r2SCAN run on orthorhombic Bi1 Ir1 Mg2 O8 [Cmmm] finished: C11 = 290 GPa, C12 = 35.1 GPa, C13 = 81.2 GPa, C22 = 234 GPa, C23 = 102 GPa, C33 = 329 GPa
r2SCAN run on monoclinic La1 O4 Y1 [Cm] finished: C46 = 13.1 GPa
r2SCAN+U run on orthorhombic H3 Ni1 O7 S1 Y1 [Pnma] finished: C44 = 34.7 GPa, C55 = 45.6 GPa, C66 = 47.9 GPa
r2SCAN run on monoclinic Au1 Ir1 Sr3 [C2/m] finished: C44 = 14.4 GPa, C55 = 11.0 GPa, C66 = 1.4 GPa, C15 = -5.9 GPa, C25 = -2.1 GPa, C35 = -4.8 GPa
r2SCAN run on CuNbO3 [P21/c] finished: C11 = 252 GPa, C12 = 172 GPa, C13 = 150 GPa, C22 = 285 GPa, C23 = 146 GPa, C33 = 226 GPa
r2SCAN run on hexagonal Na2 O2 [P-62m] finished: C11 = 109 GPa, C12 = 38.1 GPa, C13 = 27.0 GPa, C33 = 115 GPa, C44 = 30.8 GPa
r2SCAN+rVV10 run on CH3N2ORb [Pbca] finished: C11 = 41.3 GPa, C12 = 17.5 GPa, C13 = 21.6 GPa, C22 = 32.9 GPa, C23 = 19.8 GPa, C33 = 43.5 GPa
r2SCAN run on monoclinic O2 S1 Sc1 Y1 [P2_1/m] finished: C11 = 108 GPa, C12 = 40.1 GPa, C13 = 67.8 GPa, C22 = 198 GPa, C23 = 72.6 GPa, C33 = 223 GPa
r2SCAN run on monoclinic Cu3 Zn9 Zr1 [C2/m] finished: C11 = 184 GPa, C12 = 80.5 GPa, C13 = 84.5 GPa, C22 = 196 GPa, C23 = 89.9 GPa, C33 = 189 GPa
r2SCAN run on orthorhombic As2 Ca2 Mn1 [Ibam] finished: C44 = 31.2 GPa, C55 = 43.1 GPa, C66 = 28.5 GPa
r2SCAN run on Zr2V2C3 [C2/m] finished: C11 = 353 GPa, C12 = 133 GPa, C13 = 134 GPa, C22 = 384 GPa, C23 = 119 GPa, C33 = 376 GPa
r2SCAN run on Ca3TeO6 [R3] finished: C15 = 11.1 GPa